| Compound | Space group | System | Method | Remark | Result |
|---|---|---|---|---|---|
| InGaZnO₄ | P2/m | Zn–W complex (Zn_Ga–W_In), row-type Ga/Zn order, net charge +2, at the In position surrounded by 6 O between 2.15 and 2.21 Å away | r2SCAN | - | q_Bader(O) for one atom 3.0 Å from the defect center -1.19 e; mean Bader charge per atom for 3 O atoms lying 3.1 Å from the defect center -1.28 e; q_Bader(In) for one atom 3.4 Å from the defect center 1.95 e; q_Bader(In) for one atom 3.8 Å from the defect center 1.95 e; q_Bader(O) for one atom 3.8 Å from the defect center -1.29 e; q_Bader(O) for one atom 3.9 Å from the defect center -1.30 e |
| an isolated pair of neutral B and Ba atoms | - | lowest electronic state found, head-on collision, by centre-of-mass energy | scalar-relativistic ωB97M-V | not checked against measurements | turning-point distance for a collision energy of 1 eV 1.878 Å; turning-point distance for a collision energy of 3 eV 1.706 Å; turning-point distance for a collision energy of 10 eV 1.438 Å; turning-point distance for a collision energy of 30 eV 1.179 Å; turning-point distance for a collision energy of 100 eV 0.888 Å; turning-point distance for a collision energy of 300 eV 0.635 Å |
| pair of neutral Li atoms in vacuum | - | lowest potential curve found, separated-atom asymptote set to zero | scalar-relativistic LDA | not checked against measurements | two-body interaction energy at 0.05 Å separation 2026.7 eV; two-body interaction energy at 0.07 Å separation 1319.5 eV; two-body interaction energy at 0.1 Å separation 813.2 eV; two-body interaction energy at 0.125 Å separation 591.3 eV; two-body interaction energy at 0.15 Å separation 451.4 eV; two-body interaction energy at 0.2 Å separation 289.9 eV |
| second intermediate in the aqueous cleavage of the Si-O bond of Si(OSiH3)2Cl-OSiH3 (a cluster model of SiO2) by water (helped by H3PO4) | - | 3 further explicit waters, etchant at 1 mol/L, associative path; at this point: adduct | B3LYP-D4/C-PCM | - | Si–O(leaving group) distance 1.741 Å |
| fluorinated α-Al₂O₃(0001), θ(F) = 15.3 nm⁻² | - | ligand transfer F* + SiCl4 → Cl* + SiFCl3, which hands Cl to a top Al atom (originally bonded to 3 O and 3 F), 1.37 nm² surface cell | rev-vdW-DF2//r²SCAN+rVV10 | not checked against measurements | adsorption energy before reaction (negative if bound) -0.27 eV; energy of reaction from isolated reactants to desorbed products, with the surface in its most stable structure found 0.62 eV |
| otherwise H-saturated Si(001)(2×1) containing SB steps without rebonding | - | reaction SiH3Cl(g) → SiH3* + Cl* (dissociative adsorption) at two neighbouring atoms of a step's edge (bare Si and bare Si), 4.73 nm² surface cell | r²SCAN+rVV10 | this method missed its lab check on barriers; a spin crossing wasn't calculated | activation energy from the adsorbed state 0.35 eV; E_TS relative to separated reactants 0.05 eV; backward reaction barrier 2.36 eV; E_a,overall (largest energy increase from any state to a later one) 0.35 eV |
| Ca2MgPd2 | Immm | r2SCAN structure, axes a < b < c | LAK | - | areal ballistic conductance for transport normal to the (001) plane 0.438 ×10¹⁵ S/m²; areal ballistic conductance for transport normal to the (100) plane 0.543 ×10¹⁵ S/m²; areal ballistic conductance for transport normal to the (010) plane 0.519 ×10¹⁵ S/m²; areal ballistic conductance for transport normal to the (110) plane 0.553 ×10¹⁵ S/m²; areal ballistic conductance for transport normal to the (101) plane 0.560 ×10¹⁵ S/m²; areal ballistic conductance for transport normal to the (011) plane 0.513 ×10¹⁵ S/m² |
| rock salt Al0.83Sc0.17N with Y on 2.08% of the cation sites | - | stress-free, one quasi-random Al39Sc8YN48 cell | PBEsol | not checked against measurements | a lattice parameter 4.155 Å |
| CaF2-type CoSi₂ | - | - | r²SCAN + Boltzmann transport with electron-phonon scattering | this method missed its lab check | ρ_ph(295 K) 8.77 μΩ cm; EMFP at 295 K (ρλ product / phonon-limited resistivity) 10.6 nm |
| wurtzite AlN with 4.17% In and 4.17% Y on the cation sublattice | - | relaxed lattice parameters and positions (zero stress), one Al₄₄In₂Y₂N₄₈ SQS, no configurational averaging | r²SCAN+rVV10 | - | mean Z*_⊥(Al), perpendicular to c 2.55 e; mean BEC of Al along c 2.70 e; mean Z*_⊥(In), perpendicular to c 2.64 e; mean BEC of In along c 2.76 e; mean Z*_⊥(Y), perpendicular to c 3.16 e; mean BEC of Y along c 3.38 e |
| wurtzite AlN with Ca on 8.33% of the cation sites and O on 8.33% of the anion sites | - | stress-free, one quasi-random Al44Ca4N44O4 cell | HSE06 | not checked against measurements | a lattice parameter 3.159 Å; lattice constant c 4.997 Å |
| gas-phase reaction SeMe(vinyl) → SeMe + vinyl | - | - | PBE0-D3(BJ) | - | interatomic distance from selenium to the carbon atom of the leaving ligand in the reactant 1.881 Å; Wiberg-Mayer bond order to the leaving group (total) 1.08; relaxed force constant of the bond that breaks 300 N/m; q_Bader(leaving ligand) in the reactant -0.20 e; electronic dissociation energy to unrelaxed fragments 346 kJ/mol |